{"compound": "NbTaLi2O6", "space_group": "R-3, #148", "method": "LDA", "formation energy [eV/atom]": -3.00}
{"compound": "GaIn3N4", "space_group": "P6_3mc, #186", "method": "MACE-MPA-0 (machine-learned potential)", "volume [Å³/atom]": 14.9}